Calculated properties

formula & system & functional & remark & result \\
\hline
clean W(110) surface & reaction ZrCp(NMe2)3 → Zr(C5H5)(NMe2)2* + NMe2* (ZrCp(NMe2)3 = (cyclopentadienyl)tris(dimethylamido)zirconium), slab cell with a surface area of 1.13 nm² & optB88-vdW//r2SCAN+rVV10 & r2SCAN+rVV10 missed its lab check on barriers; crowded by its periodic images & transition-state energy referenced to the reactants at infinite separation -2.55 eV \\
amorphous SiO$_2$ with 4.1 OH/nm² & reaction O-H* + Hf(NMe2)4 → O-Hf(NMe2)3* + HNMe2 (Hf(NMe2)4 = tetrakis(dimethylamido)hafnium) at a full inhibitor layer of butylphosphonic acid (bound by BuPO3H2 + OH* → PC4H10O3* + H2O; 3.4 per nm²), less one molecule per cell,, slab cell with a surface area of 1.45 nm² & rev-vdW-DF2//r2SCAN+rVV10 & not checked against measurements; a higher saddle may lie on the way; an unconfirmed saddle; one patch of a glass that a learned potential made; the slab has a lower form & transition-state energy referenced to the reactants at infinite separation -0.69 eV; transition-state energy relative to the adsorbed state 0.55 eV \\
amorphous Al$_2$O$_3$ with 7.2 OH/nm² & reaction [CH3O3S]* + MoO2Cl2 → Cl* + [CH3O3S]MoO2Cl at a full inhibitor layer of methanesulfonic acid (bound by MeSO3H + OH* → CH3SO3* + H2O; 3.6 per nm²), less one molecule per cell,, slab cell with a surface area of 1.11 nm² & ωB97M-V//r2SCAN+rVV10 & not checked against measurements; one patch of a glass that a learned potential made; the slab has a lower form & transition-state energy referenced to the reactants at infinite separation 0.51 eV; transition-state energy relative to the adsorbed state 1.74 eV; final-state energy with products adsorbed, relative to reactants at infinite separation -0.97 eV; reaction energy between isolated reactants and isolated products 0.68 eV \\
amorphous HfO$_2$ with 6.7 OH/nm² & reaction [CH3O3S]* + Hf(NMe2)4 → NMe2* + [CH3O3S]Hf(NMe2)3* (Hf(NMe2)4 = tetrakis(dimethylamido)hafnium) at a full inhibitor layer of methanesulfonic acid (bound by MeSO3H + OH* → CH3SO3* + H2O; 4.2 per nm²), slab cell with a surface area of 1.19 nm² & r2SCAN+rVV10 & not checked against measurements; from a constrained structure, not a true saddle; one patch of a glass that a learned potential made; the constraint may raise the top & transition-state energy referenced to the reactants at infinite separation 0.98 eV; transition-state energy relative to the adsorbed state 1.91 eV \\
clean (100)-oriented TiN surface & reaction RuCp2 → C10H9Ru* + H* (by C-H scission, with the H going to the surface's N; RuCp2 = bis(cyclopentadienyl)ruthenium) at a full inhibitor layer of bis(dimethylamino)dimethylsilane (bound by SiMe2(NMe2)2 → SiC4H12N* + C2H6N*; 1.1 per nm²), less one molecule per cell,, slab cell with a surface area of 1.78 nm² & rev-vdW-DF2//r2SCAN+rVV10 & not checked against measurements & transition-state energy referenced to the reactants at infinite separation 0.29 eV; transition-state energy relative to the adsorbed state 0.98 eV; transition-state destabilization by the inhibitor (positive if raised), inhibited minus uninhibited surface at their respective best sites -0.13 eV; final-state energy with products adsorbed, relative to reactants at infinite separation 0.04 eV \\
amorphous Si3N4 with 4.3 NH2 and 4.3 NH per nm² & reaction N-H* + Ru(PhEt)(Et-chd) → N-Ru(PhEt)(Et-chd·H)* (Ru(PhEt)(Et-chd) = (1-ethyl-1,4-cyclohexadiene)(ethylbenzene)ruthenium), 1.16 nm² cell & ωB97M-V//r2SCAN+rVV10 & r2SCAN+rVV10 missed its lab check on barriers; a lower path may exist; its edge-sharing tetrahedra may be unusually reactive; one patch of a glass that a learned potential made; the slab has a lower form & transition-state energy referenced to the reactants at infinite separation 1.14 eV \\
bare Ru(0001) & reaction Ru(chd)(CO)3 → Ru(chd)(CO)2* + CO* (Ru(chd)(CO)3 = tricarbonyl(1,3-cyclohexadiene)ruthenium) at a full inhibitor layer of butylphosphonic acid (bound by BuPO3H2 → PC4H10O3* + ½ H2; 5.7 per nm²), 1.57 nm² cell & rev-vdW-DF2//r2SCAN+rVV10 & not checked against measurements; a surface atom is drawn up, over an unknown barrier; other bonds change too; the reference layer relaxed to a lower form; the top may be a constrained point on the way into the layer & transition-state energy referenced to the reactants at infinite separation 5.87 eV; transition-state destabilization by the inhibitor (positive if raised), inhibited minus uninhibited surface at their respective best sites 9.30 eV \\
clean Cu(111) surface & reaction [C8H17S]* + Ru(tmm)(CO)3 → [C8H17S]Ru(tmm)(CO)2* + CO (Ru(tmm)(CO)3 = tricarbonyl(trimethylenemethane)ruthenium) at a full inhibitor layer of 1-octanethiol (bound by OctSH → C8H17S* + ½ H2; 6.1 per nm²), less one molecule per cell,, slab cell with a surface area of 1.48 nm² & r2SCAN+rVV10 & not checked against measurements; a structure isn't fully relaxed; from a constrained structure, not a true saddle; other bonds change too & transition-state energy referenced to the reactants at infinite separation 2.68 eV; transition-state energy relative to the adsorbed state 3.26 eV \\
bare Mo(110) & reaction Mo(cht)(CO)3 → Mo(cht)(CO)2* + CO* (Mo(cht)(CO)3 = tricarbonyl(cycloheptatriene)molybdenum) at a full inhibitor layer of butanethiol (bound by BuSH → C4H9S* + ½ H2; 5.9 per nm²), 1.54 nm² cell & optB88-vdW//r2SCAN+rVV10 & not checked against measurements; the inhibitors move aside, over an unknown barrier; the top may be a constrained point on the way into the layer & transition-state energy referenced to the reactants at infinite separation 5.81 eV; transition-state destabilization by the inhibitor (positive if raised), inhibited minus uninhibited surface at their respective best sites 10.46 eV \\